Calculated properties

| Compound | Space group | Case | Functional | Calculated band gap E$_{g}$ [eV] |
|---|---|---|---|---|
| Ge$_{2}$SeTe | - | freestanding sheet, biaxially strained in plane by +1.5% | vdW-DF-cx | 0.94 |
| TaCo$_{4}$Si$_{5}$ | P4/mmm | - | PBEsol+DMFT | 0.00 |